DFT results

weberite-type TaLa₃O₇ in Cmcm, mobile electrons
functional: HSE06 + spin-orbit coupling
Seebeck coefficient α for a doping density of 1e+18/cm³ at 600 K: -693 μV/K
Seebeck coefficient α for a doping density of 1e+19/cm³ at 600 K: -495 μV/K
Seebeck coefficient α for a doping density of 1e+20/cm³ at 600 K: -298 μV/K
Seebeck coefficient α for a doping density of 1e+21/cm³ at 600 K: -111 μV/K

Ba2SrCaSb2O in Immm, electrons
functional: r2SCAN + spin-orbit coupling
remark: The undoped crystal's own electrons and holes change the coefficient by 10 μV/K or more up to 10¹⁸ per cm³ at 900 K, and the second set's often at heavier doping and lower temperature too. Those values hang on the gap, and on giving electrons and holes the same relaxation time. r2SCAN usually makes a gap too narrow. HSE06 gives these bands a gap of 0.76 eV
Seebeck coefficient α for a doping density of 1e+18/cm³ at 600 K: -414 μV/K
Seebeck coefficient α for a doping density of 1e+19/cm³ at 600 K: -229 μV/K
Seebeck coefficient α for a doping density of 1e+20/cm³ at 600 K: -85 μV/K

triclinic zinc tin fluoride (ZnSnF₄) in P1̄, mobile electrons
functional: HSE06 + spin-orbit coupling
Seebeck coefficient α for a doping density of 1e+18/cm³ at 600 K: -546 μV/K
Seebeck coefficient α for a doping density of 1e+19/cm³ at 600 K: -349 μV/K
Seebeck coefficient α for a doping density of 1e+20/cm³ at 600 K: -165 μV/K
Seebeck coefficient α for a doping density of 1e+21/cm³ at 600 K: -82 μV/K

monoclinic barium bismuth sulfide (Ba₂Bi₂S₅) in C2/m, mobile electrons
functional: r2SCAN + spin-orbit coupling
remark: The undoped crystal's own electrons and holes change the coefficient by 10 μV/K or more up to 10¹⁸ per cm³ at 900 K, and the second set's often at heavier doping and lower temperature too. Those values hang on the gap, and on giving electrons and holes the same relaxation time. r2SCAN usually makes a gap too narrow. HSE06 gives these bands a gap of 1.28 eV
Seebeck coefficient α for a doping density of 1e+18/cm³ at 600 K: -605 μV/K
Seebeck coefficient α for a doping density of 1e+19/cm³ at 600 K: -409 μV/K
Seebeck coefficient α for a doping density of 1e+20/cm³ at 600 K: -230 μV/K
Seebeck coefficient α for a doping density of 1e+21/cm³ at 600 K: -89 μV/K

trigonal ZrP₂O₆F₂ in P3̄m1, mobile electrons
functional: r2SCAN + spin-orbit coupling
Seebeck coefficient α for a doping density of 1e+18/cm³ at 600 K: -654 μV/K
Seebeck coefficient α for a doping density of 1e+19/cm³ at 600 K: -456 μV/K
Seebeck coefficient α for a doping density of 1e+20/cm³ at 600 K: -260 μV/K
Seebeck coefficient α for a doping density of 1e+21/cm³ at 600 K: -85 μV/K

monoclinic Ag₃RhP₂O₈ in C2/m, hole transport
functional: HSE06 + spin-orbit coupling
Seebeck coefficient α for a doping density of 1e+18/cm³ at 600 K: 746 μV/K
Seebeck coefficient α for a doping density of 1e+19/cm³ at 600 K: 548 μV/K
Seebeck coefficient α for a doping density of 1e+20/cm³ at 600 K: 351 μV/K
Seebeck coefficient α for a doping density of 1e+21/cm³ at 600 K: 165 μV/K

monoclinic vanadium molybdenum oxide (V₂MoO₈) in C2/m, mobile electrons
functional: HSE06 + spin-orbit coupling
Seebeck coefficient α for a doping density of 1e+18/cm³ at 600 K: -476 μV/K
Seebeck coefficient α for a doping density of 1e+19/cm³ at 600 K: -279 μV/K
Seebeck coefficient α for a doping density of 1e+20/cm³ at 600 K: -91 μV/K

CuAu-ordered InAlAs2 in P-4m2, electrons
functional: HSE06 + spin-orbit coupling
Seebeck coefficient α for a doping density of 1e+18/cm³ at 600 K: -294 μV/K
Seebeck coefficient α for a doping density of 1e+19/cm³ at 600 K: -127 μV/K
Seebeck coefficient α for a doping density of 1e+20/cm³ at 600 K: -90 μV/K